Calculations on gaseous CFI2⁺ (singlet, cation of: fluorodiiodomethyl radical) with ωB97X-D3(BJ) yield a vibrational zero-point energy of 0.221 eV.
Calculations on the gas-phase reaction SnCl3(OMe) → SnCl2(OMe) + Cl with ωB97M-V//PBE0-D3(BJ) yield a bond dissociation enthalpy, ΔH_298 of 352.6 kJ/mol, a ΔG_rxn at 298 K and 1 bar of 310 kJ/mol, a ΔG_rxn at 500 K and 1 bar of 280 kJ/mol and a ΔG_rxn at 700 K and 1 bar of 251 kJ/mol.
Calculations on amorphous Al2O3 with 7.2 HCl nm⁻² adsorbed on the clean surface (1.11 nm² cell) with r2SCAN+rVV10 (remark: a rebuilt layer, which a real surface needn't reach; one patch of a glass that a learned potential made) yield a mean net atomic charge (Bader) of added Cl with 1 Al neighbors of -0.81 e and a mean Cl-Al bond distance for added Cl coordinated to 1 Al of 2.126 angstrom.
With r2SCAN+rVV10//rev-vdW-DF2, we obtain for Al(CH3CH(CH2)CH3)2F/γ-TiAl(110) (Al-terminated) (remark: the same calculation in rev-vdW-DF2 missed its lab check; the slab's lower magnetic state isn't used) an energy of adsorption (negative = exothermic) of -1.93 eV and a ΔE_form (ref. Al(s), CH4(g), HF(g), H2(g)) of 2.49 eV.
Calculations on the aqueous equilibrium [La(H2O)9]³⁺ ⇌ [La(OH)(H2O)7]²⁺ + H2O + H⁺ with ωB97M-V/SMD//B3LYP-D4 with 12 explicit outer waters (remark: this method missed its lab check; the method's mean absolute error on like measurements is 1.6 log units) yield a pKa value at 25 °C of 9.9 and a Δ_rG° at 25 °C of 56.8 kJ/mol.
With r2SCAN with HSE06 band edges, we obtain for vanadium replacing Al in AlN (with the pure elements as reservoirs) (remark: not checked against measurements) a formation energy ΔE_f with the Fermi level at the center of the bandgap of 2.07 eV and an equilibrium charge state for a mid-gap Fermi level of 0.00 e.
With PBE0-D3(BJ)//ωB97X-D3(BJ), we obtain for F⁺ fragment ion production via e⁻ + MoF(OH) → Mo(OH) + F⁺ + 2e⁻ in the gas phase (remark: not checked against measurements) a 0 K thermochemical threshold energy of 22.70 eV.
With PBEsol, we obtain for wurtzite-structure AlN with 16.7% of its cation sites occupied by Lu (stress-free, one quasi-random Al40Lu8N48 cell) (remark: the same calculation in r2SCAN+rVV10 missed its lab check) a square of the thickness-mode electromechanical coupling factor k_t of 12.2 %.
Calculations on an O interstitial defect in 4H-CSi (#186) (4H polytype, charge -2, no free-carrier scattering, 1e20 defects/cm³, averaged over directions) with HSE06 (partly with r2SCAN force constants) + T-matrix and Boltzmann transport (remark: the same calculation in r2SCAN missed its lab check on dopants that give free carriers; the defect's scattering is probably a little low) yield a 200 K lattice thermal conductivity of 501 W m-1 K-1, a 400 K lattice thermal conductivity of 202 W m-1 K-1 and a 600 K lattice thermal conductivity of 130 W m-1 K-1.
With TASK, we obtain for a near-interface Si vacancy in Si4O5N2/Si(001) (5.0 Å into the Si from interface 2, at a site bonded to 4 Si) (remark: one site in one model; one charge is only metastable; the same calculation in HSE06 missed its lab check) a (+2/+1) charge transition level above the Si VBM of -0.38 eV.
With HSE06 on r2SCAN geometries, we obtain for a Ga atom (neighbours O at 1.79, 1.86, 1.89 and 1.90 Å; nearest metal Ga at 2.96 Å; 5.03 Å from the defect) at an O vacancy (charge +1; the missing O was bonded to 1 Ga and 2 Zn; nearest metals Zn at 1.6 Å, Zn at 2.0 Å, Ga at 2.8 Å, Ga at 3.2 Å and Ga at 3.4 Å) in a-GaZnO (Ga:Zn = 1:1) (remark: a learned potential made the glass; this form is never the stable one in HSE06) a spin-up minus spin-down s-electron count in the atomic PAW sphere of 0.002 electrons, a n_p↑ − n_p↓ within the atomic PAW sphere of 0.002 electrons and a d-projected spin population within the atomic PAW sphere of 0.000 electrons.
Calculations on free-standing 2H-MoTe2 monolayer with Hf at the Mo site with HSE06 (remark: not checked against measurements) yield an E_form (neutral, hcp Hf and bcc Mo references) of -0.73 eV.
With r2SCAN+rVV10 on rev-vdW-DF2 geometries, we obtain for an ordered monolayer of the phosphonic acid C12H27O3P (R-PO(OH)2 → RPO3H* + H*, R = dodecyl, H* on a surface anion) on bare monoclinic HfO2(001) substrate (remark: this kind of calculation missed its lab check; at one density or more, includes a rearrangement of the surface; at one density or more, protons moved, so the layer isn't quite the equation's product) a preferred areal density based on per-molecule energy (2.53 versus 3.79) of 2.53 molecules/nm².
With r2SCAN+rVV10, we obtain for a W atom (bonded to 6 C, and to Ga of the surface) of intact adsorbed W(CO)6 on pristine am-InGaZnO4 surface (coverage 0.86 per nm²) (remark: one small patch, and a learned potential made the glass; a bond of the surface opens) a d_min(W–C) of 2.01 angstrom, a largest bond length d(W–C) of 2.28 angstrom, an adsorbate–substrate bond distance d(W–Ga) of 2.72 angstrom and a height above the topmost non-hydrogen atom of the adsorbate-free surface of 0.8 angstrom.
With a collision-limit estimate on ωB97M-V//PBE0-D3(BJ), we obtain for the gas-phase reaction InCl2I → InCl2 + I (remark: not checked against measurements) a log10 of the upper limit to the high-pressure-limit rate constant (s⁻¹) at 200 °C of -10.6, a log10 of the upper limit to the high-pressure-limit rate constant (s⁻¹) at 300 °C of -5.8 and a log10 of the upper limit to the high-pressure-limit rate constant (s⁻¹) at 400 °C of -2.5.
With r2SCAN on r2SCAN+rVV10 geometries, we obtain for an O atom (bonded to C, and to Cu of the surface) of intact adsorbed HCOOH on Cu(111) (clean surface) (coverage 1.14 per nm²) a Bader charge on O in the ground state of -1.21 e, a q_Bader(O) with the core hole (hole charge included) of -0.75 e and an adsorbate Bader electron gain in the core-hole state (overstates charge transfer) of 0.64.
Calculations on the reaction O-[C5H13O2Si]* + Ru(EtCp)2 → O-Ru(EtCp)* + [C5H13O2Si]EtCp* (Ru(EtCp)2 = bis(ethylcyclopentadienyl)ruthenium) at a full inhibitor layer of trimethoxy(propyl)silane (bound by Si(nPr)(OMe)3 + H* → SiC5H13O2* + CH4O; 2.3 per nm²), less one molecule per cell, on hydroxylated monoclinic ZrO2 (-111) surface with a bridging OH density of 4.5 nm⁻² (1.33 nm² cell) with r2SCAN+rVV10 (remark: not checked against measurements) yield an apparent activation energy relative to the separated reactants of 2.69 eV, an activation barrier relative to the adsorbed state of 3.89 eV and an E(adsorbed products) − E(separated reactants) of 2.59 eV.
Calculations on As at a substitutional site complexed with B at a substitutional site in Ge (at the measured lattice, charge 0, atom: As with 1 B at 2.18 Å and 3 Ge at 2.52 Å, part of the defect) with PBEsol ΔSCF on r2SCAN geometries (remark: such values missed their lab check; one k-point can split like atoms by about 0.3 eV; less sure, as charge may have moved towards the hole) yield an As 3d XPS chemical shift vs. As on the Ge site (q = +1) of -0.19 eV.
Calculations on the etch step (*O)SiF3 + CF2(g) → SiF3-CF2-*O (CF2 inserting into the Si-O back bond; once the site has reacted with 1 HF) on amorphous SiO2 with a surface F coverage of 4.1 nm⁻² (at a site with one Si that starts bonded to F at 1.56, F at 1.57, F at 1.57 and O at 1.61 Å, whose 1.61 Å bond breaks, 1.45 nm² cell) with HSE06-D3(BJ)//r2SCAN+rVV10 (remark: not checked against measurements; one patch of a glass that a learned potential made; one site of one small amorphous model; the surface is metastable, as it has a lower form) yield a ΔE_ads prior to reaction (< 0 when bound) of -0.17 eV and a reaction energy from separated reactants to product of -0.98 eV.
Calculations on Al(N(CH3)2)(EtCp) adsorbed on Al/Co-terminated CoAl(110) with rev-vdW-DF2 (remark: this method missed its lab check) yield a ΔE_form (ref. Al(s), CH4(g), NH3(g), H2(g)) of 5.73 eV.
Calculations on cubic AlOs (#221) with r2SCAN (remark: not checked against measurements; uses lower magnetic states in which it wasn't relaxed) yield a Schottky formation energy per f.u. (isolated vacancies) of 5.01 eV, an E_f of an antisite pair at infinite separation of 2.01 eV, an Os Frenkel pair formation energy for well-separated defects of 7.77 eV and an Al Frenkel pair formation energy for well-separated defects of 9.39 eV.
Calculations on SiBr2I adsorbed on Si-terminated C49-TiSi2(021) (axes a < c < b) with rev-vdW-DF2 (remark: the surface itself rearranges; a bond is so stretched that an adsorbate may be little more than its pieces; some starts fell apart, so it may be short-lived) yield a shortest bond from adsorbate Si to surface Si of 2.34 angstrom, a nearest surface Ti distance from adsorbate Si of 2.57 angstrom, a nearest surface Ti distance from adsorbate Br of 2.61 angstrom, a nearest surface Si distance from adsorbate Br of 2.75 angstrom, a nearest surface Si distance from adsorbate I of 2.65 angstrom and a nearest surface Ti distance from adsorbate I of 2.98 angstrom.
Calculations on an O atom (bonded to 4 In; 3.16 Å from the defect) at an O vacancy (charge +2; the missing O was bonded to 4 In; nearest metals In at 2.0 Å, In at 2.1 Å, In at 2.3 Å, In at 2.6 Å and In at 3.4 Å) in a-InZnO (In:Zn = 2:1) with r2SCAN (remark: not checked against measurements; a learned potential made the glass; without the cell's charged background, about 0.2 eV higher per unit of positive charge; with the core hole its sign may differ) yield an initial-state ΔBE(O 1s) vs. the O mean in the defect-free film of -0.03 eV and an O 1s binding energy shift in the initial-state approximation, relative to the same atom without the defect of -0.03 eV.
Calculations on the reaction SiCl2SiCl3* → SiCl3* + SiCl2* on Si-terminated tetragonal MoSi2(112) precovered with 7.3 N per nm² (1.24 nm² cell) with RPBE//rev-vdW-DF2 (remark: the surface itself rearranges; the layer rearranges into a lower form than its reference; the layer has a lower arrangement that the search missed; may include a further rebuilding of the surface; a lower path, on which other bonds change too, may exist) yield a reverse activation energy relative to the separately adsorbed products of 1.75 eV.
With r2SCAN-D4//ωB97X-D3(BJ), we obtain for dissociative electron attachment to gas-phase InH3(NH3) yielding H⁻ and InH2(NH3) (remark: not checked against measurements) a 0 K thermochemical threshold energy of 2.38 eV.
With r2SCAN+rVV10, we obtain for one Ar atom in Si36N22C28H54 model of a-SiCN:H at 39 at% H (at one cell's bottleneck, centred 2.02 Å from the nearest atom of the undisturbed glass, closest contact Ar to H 2.22 Å) (remark: the glass is a bond-switching model) a site-to-site jump distance across the barrier of 6.8 angstrom, a maximum net displacement of a glass atom in the jump over the barrier of 0.5 angstrom, a single-jump E_a from the less stable side (coarser settings) of 0.49 eV and a single-hop migration barrier from the deeper site (coarser settings) of 0.68 eV.
With r2SCAN+rVV10, we obtain for hydroxylated rutile SnO2(110), with 4.7 terminal OH and 4.7 bridging OH per nm², after adsorbing 0.8 HCl per nm² (1.29 nm² cell) (remark: from a provisional projection; sensitive to the slab's thickness) a Cl-Sn ICOHP (avg.), added Cl attached to 1 Sn of -4.31 eV and an ICOBI bond index of the Cl–Sn bonds, averaged over added Cl with Sn coordination number 1 of 0.56.
With RPBE on rescaled r2SCAN geometries, we obtain for the Al_Mo-C_i pair in cubic Mo (#229) (108-site supercell) (remark: not checked against measurements; the interaction reaches far, so further shells and periodic images may matter) a binding energy of the lowest-energy configuration found (positive = attractive) of 0.347 eV.
With r2SCAN, we obtain for polar orthorhombic (Pca21) ZrO2 with La on 6.25% of the cation sites and compensating vacancies on 1.56% of the O sites, with the dopants filling adjacent cation planes in turn, normal to the polar phase's b axis (stress-free, Zr30La2O63 cell, lowest unconstrained path found for polarization reversal in 32 formula units) (remark: not checked against measurements) a barrier height for polarization switching of 30.6 meV per formula unit.
Calculations on the aqueous conversion of [NbOF2(OH)2(H2O)]⁻ (distorted octahedral, singlet) to [NbOF2(OH)2]⁻ (square pyramidal, singlet) (balanced by liquid water) with r2SCAN-D4/SMD//B3LYP-D4 with no outer waters (remark: not checked against measurements) yield a ΔG° at 25 °C of 2.3 kJ/mol.
With LAK, we obtain for tetragonal AsCuSiZr (#129) (r2SCAN structure) a mean Fermi velocity v_F of 7.19 ×10⁵ m/s.
Calculations on the exchange reaction SiH(CH3)3(g) + SiH2Cl2(g) → SiHCl(CH3)2(g) + SiH2ClCH3(g) with ωB97M-V//ωB97X-D3(BJ) (remark: not checked against measurements) yield an enthalpic barrier at 298 K from infinitely separated reactants along the singlet reaction path of 217.9 kJ/mol.